crystal & case & theory & result \\
\hline
gaseous CF3CH2OCF2CHF2 & name: 1,1,2,2-tetrafluoroethyl 2,2,2-trifluoroethyl ether & ωB97M-V//ωB97X-D3(BJ) & proportion of O 2p character in the extra electron's orbital at the fragmented anion geometry 71 %; proportion of F 2p character in the extra electron's orbital at the fragmented anion geometry 13 %; proportion of C 2p character in the extra electron's orbital at the fragmented anion geometry 10 %; root-mean-square radius of the orbital occupied by the excess electron in the dissociated anion 1.5 Å \\
gaseous H2SO4 & name: sulfuric acid & ωB97M-V//ωB97X-D3(BJ) & proportion of O 2p character in the extra electron's orbital at the fragmented anion geometry 54 %; proportion of S 3p character in the extra electron's orbital at the fragmented anion geometry 19 %; proportion of S 3s character in the extra electron's orbital at the fragmented anion geometry 16 %; contribution from outside the free atoms' occupied shells to the added electron's orbital in the fragmented anion 11 %; root-mean-square radius of the orbital occupied by the excess electron in the dissociated anion 1.6 Å \\
gaseous FSO3H & name: fluorosulfonic acid & ωB97M-V//ωB97X-D3(BJ) & proportion of O 2p character in the extra electron's orbital at the fragmented anion geometry 55 %; proportion of S 3p character in the extra electron's orbital at the fragmented anion geometry 19 %; proportion of S 3s character in the extra electron's orbital at the fragmented anion geometry 16 %; contribution from outside the free atoms' occupied shells to the added electron's orbital in the fragmented anion 10 %; root-mean-square radius of the orbital occupied by the excess electron in the dissociated anion 1.6 Å \\
gaseous CF3OCF3 & name: bis(trifluoromethyl) ether & ωB97M-V//ωB97X-D3(BJ) & proportion of O 2p character in the extra electron's orbital at the fragmented anion geometry 50 %; proportion of F 2p character in the extra electron's orbital at the fragmented anion geometry 19 %; proportion of C 2p character in the extra electron's orbital at the fragmented anion geometry 16 %; proportion of C 2s character in the extra electron's orbital at the fragmented anion geometry 10 %; contribution from outside the free atoms' occupied shells to the added electron's orbital in the fragmented anion 4 %; root-mean-square radius of the orbital occupied by the excess electron in the dissociated anion 1.7 Å \\